{"formula": "gaseous CuCl(PMe3)", "case": "name: chloro(trimethylphosphine)copper", "xc": "binary-encounter-Bethe (BEB) theory on Hartree-Fock orbitals with an ωB97M-V threshold", "remark": "not checked against measurements; its ionization threshold is unsure; Hartree-Fock's electronic state may differ from DFT's", "total electron impact ionisation cross-section at 10 eV [Å²]": 0.378, "total electron impact ionisation cross-section at 12 eV [Å²]": 1.25, "total electron impact ionisation cross-section at 15 eV [Å²]": 2.72, "total electron impact ionisation cross-section at 20 eV [Å²]": 5.92, "total electron impact ionisation cross-section at 30 eV [Å²]": 11.1, "total electron impact ionisation cross-section at 50 eV [Å²]": 15.8}
{"formula": "gaseous B(SH)3", "case": "name: tris(sulfanyl)borane", "xc": "binary-encounter-Bethe (BEB) theory on Hartree-Fock orbitals with an ωB97M-V threshold", "remark": "not checked against measurements", "total electron impact ionisation cross-section at 10 eV [Å²]": 0.0657, "total electron impact ionisation cross-section at 12 eV [Å²]": 0.817, "total electron impact ionisation cross-section at 15 eV [Å²]": 2.65, "total electron impact ionisation cross-section at 20 eV [Å²]": 5.90, "total electron impact ionisation cross-section at 30 eV [Å²]": 10.0, "total electron impact ionisation cross-section at 50 eV [Å²]": 13.0}
{"formula": "gaseous SiHBr", "case": "name: bromosilylene", "xc": "binary-encounter-Bethe (BEB) theory on Hartree-Fock orbitals with an ωB97M-V threshold", "remark": "not checked against measurements", "total electron impact ionisation cross-section at 10 eV [Å²]": 0.159, "total electron impact ionisation cross-section at 12 eV [Å²]": 0.687, "total electron impact ionisation cross-section at 15 eV [Å²]": 2.17, "total electron impact ionisation cross-section at 20 eV [Å²]": 4.29, "total electron impact ionisation cross-section at 30 eV [Å²]": 6.74, "total electron impact ionisation cross-section at 50 eV [Å²]": 8.14}
{"formula": "gaseous Sn(NHMe)4", "case": "name: tetrakis(methylamido)tin", "xc": "binary-encounter-Bethe (BEB) theory on Hartree-Fock orbitals with an ωB97M-V threshold", "remark": "not checked against measurements", "total electron impact ionisation cross-section at 10 eV [Å²]": 0.619, "total electron impact ionisation cross-section at 12 eV [Å²]": 1.66, "total electron impact ionisation cross-section at 15 eV [Å²]": 3.77, "total electron impact ionisation cross-section at 20 eV [Å²]": 8.89, "total electron impact ionisation cross-section at 30 eV [Å²]": 16.6, "total electron impact ionisation cross-section at 50 eV [Å²]": 23.2}
{"formula": "gaseous PHMe", "case": "name: hydrido(methyl)phosphorus", "xc": "binary-encounter-Bethe (BEB) theory on Hartree-Fock orbitals with an ωB97M-V threshold", "remark": "not checked against measurements", "total electron impact ionisation cross-section at 10 eV [Å²]": 0.173, "total electron impact ionisation cross-section at 12 eV [Å²]": 0.652, "total electron impact ionisation cross-section at 15 eV [Å²]": 1.54, "total electron impact ionisation cross-section at 20 eV [Å²]": 3.21, "total electron impact ionisation cross-section at 30 eV [Å²]": 5.47, "total electron impact ionisation cross-section at 50 eV [Å²]": 7.03}
{"formula": "gaseous OsH4", "case": "name: osmium tetrahydride", "xc": "binary-encounter-Bethe (BEB) theory on Hartree-Fock orbitals with an ωB97M-V threshold", "remark": "not checked against measurements; Hartree-Fock's electronic state may differ from DFT's", "total electron impact ionisation cross-section at 10 eV [Å²]": 0.189, "total electron impact ionisation cross-section at 12 eV [Å²]": 0.667, "total electron impact ionisation cross-section at 15 eV [Å²]": 1.70, "total electron impact ionisation cross-section at 20 eV [Å²]": 3.82, "total electron impact ionisation cross-section at 30 eV [Å²]": 6.34, "total electron impact ionisation cross-section at 50 eV [Å²]": 7.99}
{"formula": "gaseous AlH(CF3)", "case": "name: hydrido(trifluoromethyl)aluminium", "xc": "binary-encounter-Bethe (BEB) theory on Hartree-Fock orbitals with an ωB97M-V threshold", "remark": "not checked against measurements", "total electron impact ionisation cross-section at 10 eV [Å²]": 0.236, "total electron impact ionisation cross-section at 12 eV [Å²]": 0.524, "total electron impact ionisation cross-section at 15 eV [Å²]": 1.06, "total electron impact ionisation cross-section at 20 eV [Å²]": 2.15, "total electron impact ionisation cross-section at 30 eV [Å²]": 4.35, "total electron impact ionisation cross-section at 50 eV [Å²]": 6.50}
{"formula": "gaseous AsHI", "case": "name: hydridoiodoarsenic", "xc": "binary-encounter-Bethe (BEB) theory on Hartree-Fock orbitals with an ωB97M-V threshold", "remark": "not checked against measurements", "total electron impact ionisation cross-section at 10 eV [Å²]": 0.239, "total electron impact ionisation cross-section at 12 eV [Å²]": 1.21, "total electron impact ionisation cross-section at 15 eV [Å²]": 3.16, "total electron impact ionisation cross-section at 20 eV [Å²]": 5.69, "total electron impact ionisation cross-section at 30 eV [Å²]": 8.45, "total electron impact ionisation cross-section at 50 eV [Å²]": 9.86}
{"formula": "gaseous Ge(OAc)2", "case": "name: bis(acetato)germanium", "xc": "binary-encounter-Bethe (BEB) theory on Hartree-Fock orbitals with an ωB97M-V threshold", "remark": "not checked against measurements", "total electron impact ionisation cross-section at 10 eV [Å²]": 0.0833, "total electron impact ionisation cross-section at 12 eV [Å²]": 0.391, "total electron impact ionisation cross-section at 15 eV [Å²]": 1.25, "total electron impact ionisation cross-section at 20 eV [Å²]": 4.05, "total electron impact ionisation cross-section at 30 eV [Å²]": 9.31, "total electron impact ionisation cross-section at 50 eV [Å²]": 14.3}
{"formula": "gaseous RuOCl", "case": "name: chlorooxoruthenium", "xc": "binary-encounter-Bethe (BEB) theory on Hartree-Fock orbitals with an ωB97M-V threshold", "remark": "not checked against measurements; its ionization threshold is unsure; Hartree-Fock's electronic state may differ from DFT's; a ground state's spin is unsure", "total electron impact ionisation cross-section at 10 eV [Å²]": 0.0181, "total electron impact ionisation cross-section at 12 eV [Å²]": 0.221, "total electron impact ionisation cross-section at 15 eV [Å²]": 1.17, "total electron impact ionisation cross-section at 20 eV [Å²]": 3.11, "total electron impact ionisation cross-section at 30 eV [Å²]": 5.84, "total electron impact ionisation cross-section at 50 eV [Å²]": 8.18}
{"formula": "gaseous RuBr(CO)2", "case": "name: bromodicarbonylruthenium", "xc": "binary-encounter-Bethe (BEB) theory on Hartree-Fock orbitals with an ωB97M-V threshold", "remark": "not checked against measurements; Hartree-Fock's electronic state may differ from DFT's", "total electron impact ionisation cross-section at 10 eV [Å²]": 0.118, "total electron impact ionisation cross-section at 12 eV [Å²]": 0.825, "total electron impact ionisation cross-section at 15 eV [Å²]": 2.47, "total electron impact ionisation cross-section at 20 eV [Å²]": 5.02, "total electron impact ionisation cross-section at 30 eV [Å²]": 9.13, "total electron impact ionisation cross-section at 50 eV [Å²]": 12.6}
{"formula": "gaseous Hf(SiMe3)Cl3", "case": "name: trichloro(trimethylsilyl)hafnium", "xc": "binary-encounter-Bethe (BEB) theory on Hartree-Fock orbitals with an ωB97M-V threshold", "remark": "not checked against measurements; Hartree-Fock's electronic state may differ from DFT's", "total electron impact ionisation cross-section at 10 eV [Å²]": 0.295, "total electron impact ionisation cross-section at 12 eV [Å²]": 0.762, "total electron impact ionisation cross-section at 15 eV [Å²]": 2.85, "total electron impact ionisation cross-section at 20 eV [Å²]": 9.04, "total electron impact ionisation cross-section at 30 eV [Å²]": 17.1, "total electron impact ionisation cross-section at 50 eV [Å²]": 23.4}
{"formula": "gaseous Te(CF3)Cl", "case": "name: chloro(trifluoromethyl)tellurium", "xc": "binary-encounter-Bethe (BEB) theory on Hartree-Fock orbitals with an ωB97M-V threshold", "remark": "not checked against measurements", "total electron impact ionisation cross-section at 10 eV [Å²]": 0.176, "total electron impact ionisation cross-section at 12 eV [Å²]": 0.645, "total electron impact ionisation cross-section at 15 eV [Å²]": 1.66, "total electron impact ionisation cross-section at 20 eV [Å²]": 3.69, "total electron impact ionisation cross-section at 30 eV [Å²]": 7.05, "total electron impact ionisation cross-section at 50 eV [Å²]": 10.2}
{"formula": "gaseous MoClBr", "case": "name: bromochloromolybdenum", "xc": "binary-encounter-Bethe (BEB) theory on Hartree-Fock orbitals with an ωB97M-V threshold", "remark": "not checked against measurements; Hartree-Fock's electronic state may differ from DFT's", "total electron impact ionisation cross-section at 10 eV [Å²]": 0.101, "total electron impact ionisation cross-section at 12 eV [Å²]": 0.542, "total electron impact ionisation cross-section at 15 eV [Å²]": 2.39, "total electron impact ionisation cross-section at 20 eV [Å²]": 5.48, "total electron impact ionisation cross-section at 30 eV [Å²]": 9.04, "total electron impact ionisation cross-section at 50 eV [Å²]": 11.6}
{"formula": "gaseous SnHCl", "case": "name: chlorohydridotin", "xc": "binary-encounter-Bethe (BEB) theory on Hartree-Fock orbitals with an ωB97M-V threshold", "remark": "not checked against measurements", "total electron impact ionisation cross-section at 10 eV [Å²]": 0.171, "total electron impact ionisation cross-section at 12 eV [Å²]": 0.674, "total electron impact ionisation cross-section at 15 eV [Å²]": 2.10, "total electron impact ionisation cross-section at 20 eV [Å²]": 4.22, "total electron impact ionisation cross-section at 30 eV [Å²]": 6.64, "total electron impact ionisation cross-section at 50 eV [Å²]": 8.04}
{"formula": "gaseous MgBr(NH2)", "case": "name: amidobromomagnesium", "xc": "binary-encounter-Bethe (BEB) theory on Hartree-Fock orbitals with an ωB97M-V threshold", "remark": "not checked against measurements", "total electron impact ionisation cross-section at 10 eV [Å²]": 0.115, "total electron impact ionisation cross-section at 12 eV [Å²]": 0.727, "total electron impact ionisation cross-section at 15 eV [Å²]": 2.38, "total electron impact ionisation cross-section at 20 eV [Å²]": 4.81, "total electron impact ionisation cross-section at 30 eV [Å²]": 7.57, "total electron impact ionisation cross-section at 50 eV [Å²]": 9.42}
{"formula": "gaseous TaH2Cl2", "case": "name: dichlorodihydridotantalum", "xc": "binary-encounter-Bethe (BEB) theory on Hartree-Fock orbitals with an ωB97M-V threshold", "remark": "not checked against measurements; Hartree-Fock's electronic state may differ from DFT's", "total electron impact ionisation cross-section at 10 eV [Å²]": 0.195, "total electron impact ionisation cross-section at 12 eV [Å²]": 0.382, "total electron impact ionisation cross-section at 15 eV [Å²]": 1.45, "total electron impact ionisation cross-section at 20 eV [Å²]": 4.43, "total electron impact ionisation cross-section at 30 eV [Å²]": 8.10, "total electron impact ionisation cross-section at 50 eV [Å²]": 10.8}
{"formula": "gaseous WClBr3", "case": "name: tribromochlorotungsten", "xc": "binary-encounter-Bethe (BEB) theory on Hartree-Fock orbitals with an ωB97M-V threshold", "remark": "not checked against measurements; Hartree-Fock's electronic state may differ from DFT's", "total electron impact ionisation cross-section at 10 eV [Å²]": 0.346, "total electron impact ionisation cross-section at 12 eV [Å²]": 0.786, "total electron impact ionisation cross-section at 15 eV [Å²]": 3.05, "total electron impact ionisation cross-section at 20 eV [Å²]": 7.93, "total electron impact ionisation cross-section at 30 eV [Å²]": 13.8, "total electron impact ionisation cross-section at 50 eV [Å²]": 18.0}
{"formula": "gaseous SnFI2", "case": "name: fluorodiiodotin", "xc": "binary-encounter-Bethe (BEB) theory on Hartree-Fock orbitals with an ωB97M-V threshold", "remark": "not checked against measurements", "total electron impact ionisation cross-section at 10 eV [Å²]": 0.145, "total electron impact ionisation cross-section at 12 eV [Å²]": 1.15, "total electron impact ionisation cross-section at 15 eV [Å²]": 3.70, "total electron impact ionisation cross-section at 20 eV [Å²]": 7.25, "total electron impact ionisation cross-section at 30 eV [Å²]": 11.4, "total electron impact ionisation cross-section at 50 eV [Å²]": 13.9}
{"formula": "gaseous TiCl2Br", "case": "name: bromodichlorotitanium", "xc": "binary-encounter-Bethe (BEB) theory on Hartree-Fock orbitals with an ωB97M-V threshold", "remark": "not checked against measurements; its ionization threshold is unsure; Hartree-Fock's electronic state may differ from DFT's", "total electron impact ionisation cross-section at 10 eV [Å²]": 0.132, "total electron impact ionisation cross-section at 12 eV [Å²]": 0.552, "total electron impact ionisation cross-section at 15 eV [Å²]": 2.16, "total electron impact ionisation cross-section at 20 eV [Å²]": 5.61, "total electron impact ionisation cross-section at 30 eV [Å²]": 9.69, "total electron impact ionisation cross-section at 50 eV [Å²]": 12.7}
{"formula": "gaseous ReS3", "case": "name: rhenium trisulfide", "xc": "binary-encounter-Bethe (BEB) theory on Hartree-Fock orbitals with an ωB97M-V threshold", "remark": "not checked against measurements; its ionization threshold is unsure; Hartree-Fock's electronic state may differ from DFT's", "total electron impact ionisation cross-section at 10 eV [Å²]": 0.113, "total electron impact ionisation cross-section at 12 eV [Å²]": 0.823, "total electron impact ionisation cross-section at 15 eV [Å²]": 2.83, "total electron impact ionisation cross-section at 20 eV [Å²]": 6.54, "total electron impact ionisation cross-section at 30 eV [Å²]": 10.9, "total electron impact ionisation cross-section at 50 eV [Å²]": 14.0}
{"formula": "gaseous SiF3(OPh)", "case": "name: trifluoro(phenoxy)silane", "xc": "binary-encounter-Bethe (BEB) theory on Hartree-Fock orbitals with an ωB97M-V threshold", "remark": "not checked against measurements", "total electron impact ionisation cross-section at 10 eV [Å²]": 0.187, "total electron impact ionisation cross-section at 12 eV [Å²]": 0.833, "total electron impact ionisation cross-section at 15 eV [Å²]": 1.85, "total electron impact ionisation cross-section at 20 eV [Å²]": 4.33, "total electron impact ionisation cross-section at 30 eV [Å²]": 9.64, "total electron impact ionisation cross-section at 50 eV [Å²]": 15.0}
{"formula": "gaseous SOI2", "case": "name: diiodooxosulfur", "xc": "binary-encounter-Bethe (BEB) theory on Hartree-Fock orbitals with an ωB97M-V threshold", "remark": "not checked against measurements", "total electron impact ionisation cross-section at 10 eV [Å²]": 0.175, "total electron impact ionisation cross-section at 12 eV [Å²]": 1.28, "total electron impact ionisation cross-section at 15 eV [Å²]": 3.69, "total electron impact ionisation cross-section at 20 eV [Å²]": 6.98, "total electron impact ionisation cross-section at 30 eV [Å²]": 11.1, "total electron impact ionisation cross-section at 50 eV [Å²]": 13.9}
{"formula": "gaseous SnCl2(NMe2)2", "case": "name: dichlorobis(dimethylamido)tin", "xc": "binary-encounter-Bethe (BEB) theory on Hartree-Fock orbitals with an ωB97M-V threshold", "remark": "not checked against measurements", "total electron impact ionisation cross-section at 10 eV [Å²]": 0.230, "total electron impact ionisation cross-section at 12 eV [Å²]": 0.762, "total electron impact ionisation cross-section at 15 eV [Å²]": 2.76, "total electron impact ionisation cross-section at 20 eV [Å²]": 8.06, "total electron impact ionisation cross-section at 30 eV [Å²]": 16.0, "total electron impact ionisation cross-section at 50 eV [Å²]": 22.7}
{"formula": "gaseous SnMe(CF3)", "case": "name: methyl(trifluoromethyl)tin", "xc": "binary-encounter-Bethe (BEB) theory on Hartree-Fock orbitals with an ωB97M-V threshold", "remark": "not checked against measurements", "total electron impact ionisation cross-section at 10 eV [Å²]": 0.235, "total electron impact ionisation cross-section at 12 eV [Å²]": 0.737, "total electron impact ionisation cross-section at 15 eV [Å²]": 1.55, "total electron impact ionisation cross-section at 20 eV [Å²]": 3.38, "total electron impact ionisation cross-section at 30 eV [Å²]": 6.67, "total electron impact ionisation cross-section at 50 eV [Å²]": 9.69}
{"formula": "gaseous SnMe3(OCH2CF3)", "case": "name: trimethyl(2,2,2-trifluoroethoxo)tin", "xc": "binary-encounter-Bethe (BEB) theory on Hartree-Fock orbitals with an ωB97M-V threshold", "remark": "not checked against measurements", "total electron impact ionisation cross-section at 10 eV [Å²]": 0.0505, "total electron impact ionisation cross-section at 12 eV [Å²]": 0.443, "total electron impact ionisation cross-section at 15 eV [Å²]": 1.52, "total electron impact ionisation cross-section at 20 eV [Å²]": 5.14, "total electron impact ionisation cross-section at 30 eV [Å²]": 11.5, "total electron impact ionisation cross-section at 50 eV [Å²]": 17.5}
{"formula": "gaseous HfCl(NH2)3", "case": "name: triamidochlorohafnium", "xc": "binary-encounter-Bethe (BEB) theory on Hartree-Fock orbitals with an ωB97M-V threshold", "remark": "not checked against measurements; Hartree-Fock's electronic state may differ from DFT's", "total electron impact ionisation cross-section at 10 eV [Å²]": 0.0428, "total electron impact ionisation cross-section at 12 eV [Å²]": 0.525, "total electron impact ionisation cross-section at 15 eV [Å²]": 2.21, "total electron impact ionisation cross-section at 20 eV [Å²]": 5.57, "total electron impact ionisation cross-section at 30 eV [Å²]": 10.1, "total electron impact ionisation cross-section at 50 eV [Å²]": 13.9}
{"formula": "gaseous OsCl", "case": "name: osmium monochloride", "xc": "binary-encounter-Bethe (BEB) theory on Hartree-Fock orbitals with an ωB97M-V threshold", "remark": "not checked against measurements; its ionization threshold is unsure; Hartree-Fock's electronic state may differ from DFT's", "total electron impact ionisation cross-section at 10 eV [Å²]": 0.200, "total electron impact ionisation cross-section at 12 eV [Å²]": 0.725, "total electron impact ionisation cross-section at 15 eV [Å²]": 2.05, "total electron impact ionisation cross-section at 20 eV [Å²]": 4.29, "total electron impact ionisation cross-section at 30 eV [Å²]": 6.91, "total electron impact ionisation cross-section at 50 eV [Å²]": 8.76}
{"formula": "gaseous In(acac)3", "case": "name: tris(acetylacetonato)indium", "xc": "binary-encounter-Bethe (BEB) theory on Hartree-Fock orbitals with an ωB97M-V threshold", "remark": "not checked against measurements", "total electron impact ionisation cross-section at 10 eV [Å²]": 1.02, "total electron impact ionisation cross-section at 12 eV [Å²]": 2.30, "total electron impact ionisation cross-section at 15 eV [Å²]": 5.09, "total electron impact ionisation cross-section at 20 eV [Å²]": 13.5, "total electron impact ionisation cross-section at 30 eV [Å²]": 27.6, "total electron impact ionisation cross-section at 50 eV [Å²]": 40.9}
{"formula": "gaseous IrBr", "case": "name: iridium monobromide", "xc": "binary-encounter-Bethe (BEB) theory on Hartree-Fock orbitals with an ωB97M-V threshold", "remark": "not checked against measurements; Hartree-Fock's electronic state may differ from DFT's", "total electron impact ionisation cross-section at 10 eV [Å²]": 0.109, "total electron impact ionisation cross-section at 12 eV [Å²]": 0.933, "total electron impact ionisation cross-section at 15 eV [Å²]": 2.64, "total electron impact ionisation cross-section at 20 eV [Å²]": 5.17, "total electron impact ionisation cross-section at 30 eV [Å²]": 8.10, "total electron impact ionisation cross-section at 50 eV [Å²]": 10.1}
{"formula": "gaseous CH2Cl", "case": "name: chloromethyl radical", "xc": "binary-encounter-Bethe (BEB) theory on Hartree-Fock orbitals with an ωB97M-V threshold", "remark": "not checked against measurements", "total electron impact ionisation cross-section at 10 eV [Å²]": 0.109, "total electron impact ionisation cross-section at 12 eV [Å²]": 0.289, "total electron impact ionisation cross-section at 15 eV [Å²]": 0.869, "total electron impact ionisation cross-section at 20 eV [Å²]": 2.15, "total electron impact ionisation cross-section at 30 eV [Å²]": 4.04, "total electron impact ionisation cross-section at 50 eV [Å²]": 5.59}
{"formula": "gaseous SnCl2(OiPr)", "case": "name: dichloro(isopropoxo)tin", "xc": "binary-encounter-Bethe (BEB) theory on Hartree-Fock orbitals with an ωB97M-V threshold", "remark": "not checked against measurements", "total electron impact ionisation cross-section at 10 eV [Å²]": 0.0915, "total electron impact ionisation cross-section at 12 eV [Å²]": 0.294, "total electron impact ionisation cross-section at 15 eV [Å²]": 1.84, "total electron impact ionisation cross-section at 20 eV [Å²]": 6.06, "total electron impact ionisation cross-section at 30 eV [Å²]": 12.1, "total electron impact ionisation cross-section at 50 eV [Å²]": 17.3}